Crystal & Space group & Functional & Theoretical bandgap energy [eV] \\
\hline
C16H24N2NiO10S2 & P-1 & HSE & 3.88 \\
V11CrB8 & P2/m & r²SCAN & 0.00 \\
ZnGaAlSe4 & I-4 & r²SCAN & 2.06 \\
Tl2GeCl4 & I4/mmm & HSE & 1.95 \\
C11H16O2S5 & P2_1 & r2SCAN+rVV10 & 2.49 \\
Tl3Bi2Cl6F3 & P321 & r2SCAN+rVV10 & 3.55 \\
Ag3MoBr6Cl2 & C2/m & HSE & 0.00 \\
NbO2I & Pnma & HSE & 1.67 \\